First-principles data

SrScCuTe₃ (Cmcm), V_Cu (q = 0), 36-atom supercell, referenced to the pure elements
functional: GGA-PBEsol
E_form: 0.32 eV

VRuMo₂O₁₀ (P4), v_O (q = 0) (next to 1 V), 28-atom supercell, referenced to the pure elements
functional: OFR2
remark: doubtful: it includes the strain energy of another functional's geometry
E_form: 3.26 eV

SrMg₂Sn₂ (P4/nmm), V_Mg (q = 0) (4-fold site), 30-atom supercell, referenced to the pure elements
functional: GGA-PBEsol
E_form: 1.60 eV

Ti₅Pt₅Ge₃Si₂ (Imm2), V_Pt (q = 0) (site 2 of 3), 30-atom supercell, referenced to the pure elements
functional: GGA-PBEsol
E_form: 3.35 eV

Zn2SeTe (R3m), neutral Te-on-Zn antisite (next to 1 Se and 3 Te), 28-atom cell, from the pure elements
functional: GGA-PBEsol
E_form: 2.90 eV

RhPtAl₂ (Cmmm), Rh_Pt (q = 0), 32-atom supercell, referenced to the pure elements
functional: GGA-PBEsol
E_form: -0.21 eV

BaAg₂CuF₈ (I-4), V_Ag (q = 0) (4-fold site), 24-atom supercell, referenced to the pure elements
functional: HSE
remark: doubtful: it includes the strain energy of another functional's geometry
E_form: 5.02 eV

Sr₄MoVO₈ (Cmmm), v_O (q = 0) (next to 1 Mo), 28-atom supercell, referenced to the pure elements
functional: HSE
remark: doubtful: it includes the strain energy of another functional's geometry
E_form: 5.48 eV

InGaBP₃ (Cm), Hᵢ (q = 0), 36-atom supercell, referenced to the pure elements
functional: GGA-PBEsol
E_form: 0.60 eV

In₄Ga₃P₇ (Cm), V_In (q = 0) (site 1 of 4), 42-atom supercell, referenced to the pure elements
functional: GGA-PBEsol
E_form: 3.65 eV

Mg₄In₃Ga₂ (C2/m), In_Mg (q = 0) (next to 1 Ga, 7 In and 4 Mg), 36-atom supercell, referenced to the pure elements
functional: r2SCAN+SOC
remark: doubtful: it includes the strain energy of another functional's geometry
E_form: 0.32 eV

Mg2Ta2Ir3 (R-3m), neutral Ta-on-Mg antisite, 28-atom cell, from the pure elements
functional: GGA-PBEsol
E_form: 0.71 eV

CuBiHfS₄ (Imma), Sᵢ (q = 0), 28-atom supercell, referenced to the pure elements
functional: PET-OMat-S (machine-learned potential)
E_form: 1.30 eV

Ba₂ZnGa₄Si₃ (P-4m2), V_Si (q = 0) (4-fold site), 30-atom supercell, referenced to the pure elements
functional: GGA-PBEsol
E_form: 0.15 eV

demicheleite-(I) (bismuth thioiodide), V_Bi (q = 0), 24-atom supercell, referenced to the pure elements
functional: MACE-MPA-0+D3(BJ) (machine-learned potential)
E_form: 2.83 eV

InAl₃P₂As₂ (Amm2), V_As (q = 0) (next to 2 Al and 2 In), 32-atom supercell, referenced to the pure elements
functional: LDA
remark: doubtful: it includes the strain energy of another functional's geometry
E_form: 2.75 eV

vanadium(IV) selenide (VSe₂), v_V (q = 0) in a sheet, in the vanadium-rich limit, using a cell of 36 atoms
functional: optPBE-vdW
remark: doubtful: it includes the strain energy of another functional's geometry
E_form: 4.44 eV

CaSc₂SiN₄ (Cmcm), V_Sc (q = 0), 48-atom supercell, referenced to the pure elements
functional: r²SCAN
E_form: 10.38 eV

PbTe₂ (Pa-3), V_Te (q = 0), in the lead-rich limit, using a cell of 24 atoms
functional: r2SCAN+rVV10+SOC
E_form: 0.62 eV

In₅AlAs₃Sb₃ (Pm), V_In (q = 0) (site 1 of 5), 24-atom supercell, referenced to the pure elements
functional: GGA-PBEsol
remark: doubtful
E_form: 2.35 eV

Ba₂ScFeO₆ (Fm-3m), Oᵢ (q = 0), 40-atom supercell, referenced to the pure elements
functional: r²SCAN
remark: not the ground state
E_form: 1.98 eV

Sc₂Bi₃SbTe₉ (P1), V_Bi (q = 0) (site 1 of 3), 30-atom supercell, referenced to the pure elements
functional: optB86b-vdW
remark: doubtful: it includes the strain energy of another functional's geometry
E_form: 1.98 eV

Au8Cu4Bi (C2/m), neutral Au vacancy (site 2 of 4), 26-atom cell, from the pure elements
functional: r2SCAN+SOC
remark: doubtful: it includes the strain energy of another functional's geometry
E_form: 0.47 eV

Ba3Ir4In4 (I-42m), neutral Ir-on-In antisite, 33-atom cell, from the pure elements
functional: MS0
remark: doubtful: it includes the strain energy of another functional's geometry
E_form: 1.26 eV